formula  symmetry  case  theory  remark  ionization potential [eV]  measured
Al2Si2O7  C2/c  (001) face, 8.8 Å thick layer  DFT-PBE  -  6.6  -
calcium magnesium silicide (CaMgSi)  Pnma  (001) face, 16.5 Å thick layer  DFT-PBEsol  -  2.6  -
LiAgF2  Pmn21  (110) surface, 8.5 Å film  DFT (LDA)  -  6.8  -
GeSiO4  P21/c  (001) surface, 9.4 Å film  DFT-PBEsol  -  7.0  -
diarsenic trisulfide (As2S3)  P21/c  2D sheet, 1-layer-thick film  HSE06@PBE  -  6.4  -
Ge4TeSe3  -  sheet  DFT (LDA)  -  4.3  -
rock-salt aluminum nitride  -  (001) face, 18.2 Å thick layer  HSE06@PBE  -  5.5  AlN (P63mc): ionisation energy = 9.5 eV (air-exposed epitaxial film, unchanged after sputter and anneal, synchrotron ARUPS)
BeMgO2  P3m1  (11-20) face, 4.5 Å thick layer  DFT (LDA)  -  5.8  -
ordered Sn0.5Ge0.5Se  P21/m  2D sheet, 2 layers thick  SCAN  -  4.9  -
MnBiSbTe4  R3m  sheet, 2 layers  PBE+D3(BJ)  -  4.4  -
ScBiSb2Se3Te3  Pm  2D sheet, 1-layer-thick film  DFT-HSE06  doubtful  5.8  -
ordered In0.5Ga0.5N  P3m1  (11-20) face, 10.1 Å thick layer  HSE06@PBE  -  6.1  -